We ran r²SCAN on CrTiNbN3 (P3m1) and found that its net magnetization is 0.4 μB per atom.
When PbCoMn₂ (F-43m, No. 216) is calculated with r²SCAN, the density of states within about 0.2 eV of the Fermi energy is 0.205 states/eV per atom, the mean magnitude of the group velocity on the Fermi surface is 7.806 10⁵ m/s, the spin polarization around the Fermi energy is 77.02 % and the maximum local spin moment is 3.862 μB.